DFT results

orthorhombic FeNiPd₃Au [Pmmm], (1,1) superlattice
functional: r²SCAN
remark: doubtful: it includes the strain energy of another functional's geometry
formation energy per atom: -0.08 eV per atom

rhombohedral ZnSiP₂ [R3m]
functional: GGA-PBEsol
DOS within ~0.4 eV of EF: 0.162 states/eV per atom

trigonal Ru₃As₂ [P-3m1]
functional: r²SCAN
formation energy per atom: -0.13 eV per atom

C15 NbCo₂
functional: AM05
remark: doubtful: it includes the strain energy of another functional's geometry
formation energy per atom: -0.20 eV per atom
expt.: formation enthalpy -13.7 kcal/mol (298 K)

Pd2B [I4/mcm]
functional: r²SCAN
formation energy per atom: -0.09 eV per atom

Th2SnPbS6 [Pm], 1 + 1 superlattice
functional: r²SCAN
electron effective mass: 0.99 m_0

monoclinic KZrO₃ [C2/m]
functional: MACE-MPA-0 (machine-learned potential)
formation energy per atom: -2.60 eV per atom

Ta2CSeTe, sheet, two layers, parallel, Te over Ta
functional: r²SCAN+rVV10
remark: doubtful
work function: 5.15 eV

CrTi2HfC2N2 [Cm], 2 + 2 superlattice
functional: GGA-PBEsol
magnetization M: 0.24 Bohr magnetons per atom

orthorhombic PrNi₂In [Pmma]
functional: r²SCAN
DOS within ~0.4 eV of EF: 0.886 states/eV per atom
spin polarization ratio near the Fermi energy: 35.58 %
maximum local spin moment: 2.045 Bohr magnetons

ZrTiMo2Mg2C2 [P3m1], 1 + 1 superlattice
functional: HSE
remark: doubtful: it includes the strain energy of another functional's geometry
formation energy per atom: -0.28 eV per atom

monoclinic FeRuN₄ [P2/m], (1,1) superlattice
functional: GGA-PBEsol
DOS within ~0.4 eV of EF: 0.649 states/eV per atom

orthorhombic CuHg₂GaSe₂S₂ [Fmm2], (1,1) superlattice
functional: SevenNet-0 (machine-learned potential)
Debye temperature from elastic wave velocities: 173.4 K

cubic Mo₃Ir [Pm-3n]
functional: r²SCAN+SOC
DOS within ~0.4 eV of EF: 1.049 states/eV per atom

monoclinic BaSiGe [P2/m], (1,1) superlattice
functional: SevenNet-l3i5 (machine-learned potential)
incompressibility: 41 GPa

monoclinic BaSrCaMg [Pm], (2,2) superlattice
functional: GGA-PBEsol
formation energy per atom: -0.02 eV per atom